Computed values

We ran LAK on r2SCAN geometries on a Zn atom (bonded to 4 O at 1.92 to 2.08 Å) (the higher in coupling of 2 such) in amorphous In-Ga-Zn oxide (In:Ga:Zn = 5:1:6) (defect-free, quenched sample 3) (remark: such values missed their lab check; a learned potential made the glass) and found that its C_Q (e²qQ/h) of ⁶⁷Zn is 22.8 MHz.

We ran LAK on r2SCAN geometries on a Ga atom (bonded to 4 O; 3.59 Å from the defect) at interstitial H (charge -1; as H on metal; nearest metals Zn at 1.7 Å, In at 1.9 Å, Ga at 2.9 Å, In at 3.1 Å and Ga at 3.5 Å) in amorphous InGaZnO4 (cooled at 270 K/ps) (remark: such values missed their lab check; a learned potential made the glass; usually not the lowest form at this charge; includes a lasting rearrangement of the glass; the sign means little, as η is near 1) and found that its quadrupole interaction constant C_Q of the ⁷¹Ga nucleus is -12.8 MHz.

We ran r2SCAN+rVV10 on a surface Cl atom (bonded to Sn of the adsorbate; 0.3 Å below the adsorbate-free surface's top heavy atom) beside reacted Sn(NMe2)4 (split into C4H12Cl2N2Sn (with Cl2 from the slab, with no bond to the surface) and 2 × C2H6N (on Si)) on Si(100)-(2×1), with one Cl on each dimer atom (coverage 0.85 per nm²) (remark: other products may be lower) and found that its chlorine–tin bond distance to the adsorbate is 2.38 Å.

We ran PBEsol on Sc-alloyed layered hexagonal GaN (buckling fixed at zero) with an overall Sc cation fraction of 50% and layer-by-layer dopant filling of contiguous basal planes (stress-free, Ga24Sc24N48 cell) (remark: not checked against measurements) and found that its energy referenced to the wurtzite polymorph is 70.4 meV per formula unit.

We ran r2SCAN+rVV10//rev-vdW-DF2 on the decomposition of *Al(CH3)3 to *Al(CH3)2 and *CH3 over Al-terminated θ-CuAl2(001) already covered by 21.9 Cu adatoms per nm² (1.46 nm² cell) (remark: the same calculation in rev-vdW-DF2 missed its lab check on clean surfaces' barriers; the layer has a lower arrangement that the search missed; the barrier may be too high, as the path starts above the reactants' lowest state; the surface itself rearranges; counts from the reactant's rearranged layer; the top may be too high, as its layer is in a higher form than the reactant's; the layer is metastable) and found that its E_a,app (from the gas-phase reactant) is -1.93 eV and its difference in gas-referenced transition-state energy between the covered and clean surfaces (covered − clean) is -0.89 eV.

We ran r2SCAN+rVV10 on rev-vdW-DF2 geometries on an ordered monolayer of the thiol C2H6S (R-SH → RS* + ½ H2, R = ethyl) on unmodified copper (111) (3.64 molecules per nm², 1 per cell) (remark: not checked against measurements) and found that its work function of the bare surface is 4.95 eV.

We ran r2SCAN+rVV10 on the reaction [C6H6N]* + MoOCl4 → Cl* + [C6H6N]MoOCl3 at a full inhibitor layer of aniline (bound by aniline + OH* → C6H6N* + H2O; 4.5 per nm²), less one molecule per cell, on amorphous Al2O3 with 7.2×10¹⁴ OH/cm² (1.11 nm² cell) (remark: not checked against measurements; from a constrained structure, not a true saddle; one patch of a glass that a learned potential made; the slab has a lower form) and found that its saddle-point energy relative to the isolated reactants is -0.50 eV and its ΔE‡ (from the adsorbed state) is 0.75 eV.

When an O atom (of a hydroxyl; neighbours Zn at 2.01 Å (which has 4 O), Zn at 2.26 Å (5 O), In at 2.32 Å (6 O); H at 0.970 Å; 0.97 Å from the defect) at interstitial H (charge -1; as a hydroxyl; nearest metals Zn at 2.3 Å, Zn at 2.5 Å, Zn at 2.7 Å, In at 2.7 Å and In at 2.8 Å) in amorphous indium gallium zinc oxide with an atomic ratio of In:Ga:Zn = 4:2:3 is calculated with r2SCAN (remark: such values missed their lab check; a learned potential made the glass; it may ionize in a larger cell; metals trap two of the electrons, and in HSE06 such forms are almost never as stable as charge +1), the oxygen-17 quadrupolar coupling C_Q is -6.32 MHz and the electric-field-gradient (EFG) asymmetry η is 0.70.

When the reaction Mo(PhEt)2* → Mo(cyclo[C(CHCH3)CHCHCHCHCH])(PhEt)* + H* on Mo(110) precovered with 9.1 H per nm² (1.75 nm² cell, PhEt: ethylbenzene) is calculated with harmonic transition-state theory on RPBE//rev-vdW-DF2 (remark: any barrier to entering the layer is left out; may be too fast, as any rise to the separated fragments isn't counted), the log10(s_r) at 300 °C, with s_r the reactive sticking coefficient without blocking by the layer is -12.2.

We ran PBE0-D3(BJ)/SMD//B3LYP-D4 on the aqueous-phase reaction of F⁻ with SiH2(OH)-SiH3 (Si cluster model) that breaks the Si-Si bond (3 further explicit waters, etchant at 1 mol/L, associative path) (remark: this method missed its lab check) and found that its Gibbs free energy of the reactant complex relative to the separated reactants at 25 °C is 18.4 kJ/mol, its first transition-state free energy referenced to the reactants at infinite separation (silicon–fluorine bond formation, 25 °C) is 51.1 kJ/mol, its G(first intermediate, adduct) − G(separated reactants) at 25 °C is 35.2 kJ/mol, its Gibbs free energy ΔG at 25 °C of the second transition state, in which the Si–Si bond breaks, referenced to infinitely separated reactants is 52.6 kJ/mol, its ΔG of the second intermediate vs. separated reactants (bond broken, new group bound to the center, 25 °C) is 47.3 kJ/mol and its G(product complex) − G(separated reactants) at 25 °C is -52.2 kJ/mol.

We ran HSE06 on H_i-F_i in m-ZrO2 (charge +1, spin 1/2, about C1 symmetry, nucleus: Zr with 7 O at 2.05 to 2.28 Å, 4.29 Å from the atom with the most spin) (remark: the isotropic part is numerically unsure by about 3 MHz; the isotropic part lacks core polarization) and found that its isotropic ⁹¹Zr HFCC is -9.37 MHz.

When the reaction chd* → cyclo[CH2CHCHCHCHCH]* + H* on Si-terminated hexagonal MoSi2(10-11) (chd: 1,3-cyclohexadiene) is calculated with rev-vdW-DF2 (remark: this method missed its lab check), the activation energy from the adsorbed reactant is 1.14 eV and the E_a,app (from the gas-phase reactant) is -0.33 eV.

We ran HSE06 on C on N's site next to C on Si's site in β-Si3N4 (P63/m) (charge 0, spin 1/2, on the N site with 3 Si at a mean 1.73 Å, about Cs symmetry, nucleus: C with 3 N at 1.53 to 1.54 Å and 1 C at 1.55 Å, part of the defect, 1.55 Å from the atom with the most spin) and found that its principal ¹³C hyperfine coupling constant of smallest magnitude is -31.3 MHz, its intermediate-magnitude principal value of the ¹³C hyperfine tensor is -32.6 MHz, its principal ¹³C hyperfine coupling constant of largest magnitude is -33.2 MHz and its part of the ¹³C hyperfine constant a_iso due to core-electron spin polarization is 3.52 MHz.

When the reaction Ge2H6(g) → GeH3* + GeH3* (dissociative adsorption) at the two atoms of one dimer (bare Ge and bare Ge) on otherwise H-covered Ge(001) with a (2×1) reconstruction (2.56 nm² cell) is calculated with HSE06-D3(BJ)//r2SCAN+rVV10 (remark: r2SCAN+rVV10 missed its lab check on barriers), the transition-state energy relative to the adsorbed state is 0.98 eV, the energy of the transition state above the separated reactants is 0.25 eV and the overall barrier height, largest energy difference between any state and a later, higher one is 0.98 eV.

We ran HSE06+D3(BJ) on an O(Hf)2 dangling-bond defect near the a-HfO2/ML-WSe2 interface (1.4 Å into the amorphous HfO2 from interface 2) (remark: one site in one model; shallow levels aren't counted) and found that its energetically favored charge state across the whole bandgap of monolayer (ML) WSe2 is -1 e.

We ran ωB97X-D3(BJ) on the gas-phase reaction HfCpCl3 + Si(O)(OSiH3)2 → Hf(OSiCl(OSiH3)2)CpCl2 (second reactant: a molecular model of a silanone, which is an Si=O; surface modeled: silica) and found that its Hirshfeld atomic charge q(Hf) in the product is 0.65 e and its Hirshfeld atomic charge of the silicon at the reaction centre in the product is 0.56 e.

We ran collision-limit rate theory on PBE0-D3(BJ)//ωB97X-D3(BJ) on the vapor-phase conversion of RhCl(PF3)2 and BH3 into RhH(PF3)2 and BH2Cl by exchange of ligands (remark: not checked against measurements; no saddle was found, and the real rate may be far lower; the pair may be trapped as a complex) and found that its log10 of an upper limit on the rate constant (cm³ molecule⁻¹ s⁻¹) at 100 °C in the high-pressure limit is -9.2, its log10 of an upper limit on the rate constant (cm³ molecule⁻¹ s⁻¹) at 200 °C in the high-pressure limit is -9.2, its log10 of an upper limit on the rate constant (cm³ molecule⁻¹ s⁻¹) at 300 °C in the high-pressure limit is -9.1 and its log10 of an upper limit on the rate constant (cm³ molecule⁻¹ s⁻¹) at 400 °C in the high-pressure limit is -9.1.

When AuCu3-type YSn3 (Pm-3m) is calculated with HSE06 (remark: not checked against measurements), the ρ₀ × λ, isotropic constant electron mean free path is 9.12 ×10⁻¹⁶ Ω m².

We ran RPBE//r2SCAN+rVV10 on the removal of one surface atom as SiF4(g) on 4H-SiC(0001) with 6.1 F atoms/nm² in place of OH in an initial monolayer of one OH per surface Si (0.98 nm² cell) (remark: not checked against measurements; an upper bound; on the hexagonally stacked one of this polytype's two terraces; the starting surface has a lower form) and found that its removal energy of the most easily removed site found, with surface species providing any ligands is 7.73 eV.

We ran DD-RSH-CAM on Bi_Zn in ordered inverse spinel Zn2SnO4 (No. 91) (on the 4c site with 4 O neighbours at a mean 1.99 Å) and found that its d_min(Bi–O), q = +3 is 1.96 Å, its distance of the Bi atom from the lattice site, charge +3 is 0.02 Å, its d_min(Bi–O), q = +2 is 2.07 Å, its distance of the Bi atom from the lattice site, charge +2 is 0.02 Å, its d_min(Bi–O), q = +1 is 2.15 Å and its distance of the Bi atom from the lattice site, charge +1 is 0.02 Å.

When the reaction Ru(Me-amd)2(CO)2* → Ru(Me-amd)(CO)2* + Me-amd* on Ru(0001) precovered with 10.1 H per nm² (1.59 nm² cell, Me-amd: N,N'-dimethylacetamidinate) is calculated with optB88-vdW//rev-vdW-DF2 (remark: the same calculation in rev-vdW-DF2 missed its lab check on clean surfaces' barriers; the search may have missed a lower arrangement of the layer; DFT didn't follow the whole path), the activation energy from the adsorbed reactant is 0.24 eV and the E_a,app (from the gas-phase reactant) is -2.64 eV.

We ran optB88-vdW//rev-vdW-DF2 on the reaction RhCl(PF3)2* + H* → Rh(PF3)2* + HCl* on Al/Rh-terminated RhAl(110) (remark: the same calculation in rev-vdW-DF2 missed its lab check; only an estimate, as no saddle converged; the top lies below the separated reactants or products) and found that its transition-state energy relative to the separately adsorbed reactants is 0.50 eV.

When the initial uptake of (ethylcyclopentadienyl)(pyrrolyl)ruthenium with no inhibitor on amorphous Si3N4 with 4.3 NH2 and 4.3 NH per nm² versus amorphous SiO2 with 4.1 OH per nm² (precursor at 10 Pa) is calculated with transition-state theory on ωB97M-V//r2SCAN+rVV10 (no better than guessing on published processes) (remark: r2SCAN+rVV10 missed its lab check on sticking probabilities; first steps on ideal surfaces, not a film's selectivity; one patch of a glass that a learned potential made; the limits are for a further step that takes 1 s or no time; the slab has a lower form; this approach missed its lab check on selectivity; uptake on SiO2 is rough), the lower bound of log10 of the Si3N4-to-SiO2 uptake-rate ratio at 150 °C is -19.2 and the log10(r_Si3N4/r_SiO2) upper bound (150 °C) is -12.3.

We ran ωB97M-V//ωB97X-D3(BJ) on gaseous PHBr (name: bromohydridophosphorus) and found that its P(3p) character of the attached electron's orbital at the anion's equilibrium geometry is 90 %, its Br(4p) character of the attached electron's orbital at the anion's equilibrium geometry is 9 % and its r.m.s. radius of the attached electron's orbital in the geometry-optimised anion is 1.8 Å.

When V_O-V_O in monoclinic HfO2 (No. 14) (in its lowest form at each charge) is calculated with r2SCAN (remark: not checked against measurements), the charge-state -1 relaxation volume, Fermi level pinned to the valence band edge is -1.7 Å3 and the relaxation volume for q = -1, E_F at the CBM is -2.6 Å3.

When an O vacancy with added 2 H near the interface of HfO2 on Si(001) (0.3 Å into the amorphous HfO2 from interface 1, the upper (001) face of Si against HfO2) is calculated with r2SCAN (remark: one site in one model; one charge is only metastable; the same calculation in HSE06 missed its lab check), the defect level (+1/0) above E_V of silicon is -1.09 eV.

We ran rev-vdW-DF2//r2SCAN+rVV10 on the reaction HfCp(OMe)3 → HfC8H12O3* + H* + H* (in which further bonds part too; HfCp(OMe)3 = (cyclopentadienyl)trimethoxohafnium) on bare W(110) slab (1.13 nm² cell) (remark: r2SCAN+rVV10 missed its lab check on barriers) and found that its ΔE‡ (from the adsorbed state) is 0.63 eV and its saddle-point energy relative to the isolated reactants is -2.67 eV.

When ZrBr4 adsorbed on α-cristobalite SiO2(101) with 4.9 single silanols per nm² (coverage 0.61 per nm², intact) is calculated with r2SCAN+rVV10, the net atoms-in-molecules (Bader) charge on the adsorbate is 0.00 e and the adsorbate-induced shift of the vacuum level is 0.35 eV.

We ran RPBE + dilute-defect thermodynamics on Rh_i in RhSi (No. 62) (in an open site, not as a dumbbell, lowest such form found) (remark: not checked against measurements) and found that its effective defect formation energy E_f,eff from the local Arrhenius slope of concentration at 300 °C, stoichiometric compound is 3.01 eV, its E_f^eff (300 °C, 0.2 at.% excess Rh) is 1.51 eV and its E_f^eff (300 °C, 0.2 at.% excess Si) is 4.35 eV.

We ran r2SCAN+rVV10//rev-vdW-DF2 on atomic I adsorbed on N/Ti-terminated TiN(100) (remark: the same calculation in rev-vdW-DF2 missed its lab check on binding energies) and found that its harmonic free energy of adsorption at 10 Pa and 200 °C is -2.25 eV, its harmonic free energy of adsorption at 10 Pa and 300 °C is -2.05 eV and its harmonic free energy of adsorption at 10 Pa and 400 °C is -1.85 eV.

When a free pair of neutral technetium and cadmium atoms (lowest electronic state found) is calculated with scalar-relativistic r2SCAN, the E(next) − E(lowest) for the electron configurations found at R = 0.4 Å is 0.08 eV, the E(next) − E(lowest) for the electron configurations found at R = 0.45 Å is 0.53 eV, the E(next) − E(lowest) for the electron configurations found at R = 0.5 Å is 0.43 eV, the E(next) − E(lowest) for the electron configurations found at R = 0.6 Å is 0.59 eV, the E(next) − E(lowest) for the electron configurations found at R = 0.7 Å is 0.13 eV and the E(next) − E(lowest) for the electron configurations found at R = 0.8 Å is 0.13 eV.

When the aqueous complexation reaction [Ru(H2O)6]³⁺ + C6H8N3O2⁻ = [Ru(C6H8N3O2)(H2O)3]²⁺ + 3 H2O (ligand, in any protonation state: L-histidinate) is calculated with ωB97M-V/C-PCM//B3LYP-D4 with no outer waters (remark: the same calculation in ωB97M-V/SMD missed its lab check), the log stability constant (log₁₀ K) at 25 °C is 55.5.